ordered Ag2Si0.5Ge0.5Te3 [Cm, no. 8] by DFT-r2SCAN => formation energy -0.09 eV/atom
Ag2GaBSeS3 [P1] by r²SCAN+D3(BJ) (remark: doubtful) => directional harmonic mean hole mass ⟨1/mh*⟩⁻¹ 0.769 mₑ
ordered Zn0.5Mg0.5Se0.25Te0.75 [R3m, no. 160], uniaxial [11-20] strain of +2% by DFT-HSE06 => frequency of the lowest Γ-point optical mode (negative values denote imaginary frequencies) 32.25 1/cm
TiNbSiGe3 [C2, no. 5] by DFT-PBEsol => volume 15.3 Å^3/atom
Al4NPAs2 [P-42m, no. 111], ε_biax = +2% in the (001) plane by PET-MAD-S 1.6 (machine-learned potential) => energy relative to the unstrained structure 6.638 meV atom⁻¹, average in-plane normal stress (+ tensile, − compressive) 2.806 GPa
TlNaO2 [R3m, no. 160] by DFT-PBEsol => frequency of the lowest Γ-point optical mode (negative values denote imaginary frequencies) 98.86 1/cm
antiperovskite Sr3NSb [Pm-3m] by SCAN => volume 27.9 Å^3/atom
InAg2Ni [I4/mmm, no. 139] by optB86b-vdW => density of states N(E) averaged over approximately EF ± 0.2 eV 0.449 states/eV per atom
ordered Hf0.5Ti0.5Ru [Fm-3m, no. 225], ε_biax = +1.2% in the (001) plane by SevenNet-0 (machine-learned potential) => frequency of the lowest Γ-point optical mode (negative values denote imaginary frequencies) 82.75 1/cm
Mn3Pb [Pm-3m] by DFT-r2SCAN (remark: not the ground state; doubtful) => frequency of the lowest Γ-point optical mode (negative values denote imaginary frequencies) 107.0 1/cm
Hf3P4 [R-3m] by PBEsol+SOC (remark: doubtful) => density of states N(E) averaged over approximately EF ± 0.2 eV 0.458 states/eV per atom
PdTiGe [P-62m, no. 189], uniaxial [11-20] strain of +1% by DFT-r2SCAN => frequency of the lowest Γ-point optical mode (negative values denote imaginary frequencies) 79.03 1/cm
HfTi2InB [P4/mmm] by r²SCAN+SOC => volume 17.2 Å^3/atom
Rh2AlSi2 [P-3m1] by optB86b-vdW => calculated energy band gap 0.00 eV
AgFeO4 [I-4, no. 82] by DFT-PBEsol => magnetic moment per atom 0.17 Bohr magnetons per atom
monoclinic NiP2 [C2/c, no. 15], +3% biaxial strain parallel to (010), zero out-of-plane strain by DFT-PBEsol => calculated energy band gap 0.27 eV; vs experimental value: unstrained NiP2 (C2/c): optical gap 0.73 eV (298 K)
In3AlAs3Sb [Pmm2], at 2 GPa by DFT-HSE06 (remark: without LO-TO splitting) => top zone-centre optical mode 353 1/cm
ordered Cs0.4Li0.6I [C2/m, no. 12], at 8 gigapascals by DFT-r2SCAN => low-frequency dielectric constant 6.5
ordered K0.5Na0.5NbO3 [Pm, no. 6], ε_biax = -0.75% in the (001) plane by vdW-DF => calculated energy band gap 2.10 eV
La3GeTe2 [P-3m1] by AM05 => formation energy -1.37 eV/atom
GaPtZrLi [F-43m, no. 216] by evGW0@r²SCAN => calculated energy band gap 1.76 eV
Na2CsP [R3m, no. 160] by DFT-PBEsol => Hill shear modulus 7.25 GPa, Hill-averaged Young's modulus 18.62 GPa, elastic stiffness constant C11 40.11 GPa, elastic stiffness constant C12 11.07 GPa, elastic stiffness constant C13 2.59 GPa, elastic stiffness constant C33 23.71 GPa
CdZn2HgSeTe3 [Cm], +1% biaxial strain in the (001) plane by PET-OMAD-S+D3(BJ) (machine-learned potential) => energy relative to the unstrained structure 0.808 meV atom⁻¹, average in-plane normal stress (+ tensile, − compressive) 0.448 GPa
ordered In0.2Al0.8P [I-4m2, no. 119] by r²SCAN+D3(BJ) => frequency of the lowest Γ-point optical mode (negative values denote imaginary frequencies) 73.24 1/cm, one-third of the trace of the high-frequency dielectric tensor 7.687, directionally averaged long-wavelength refractive index 2.773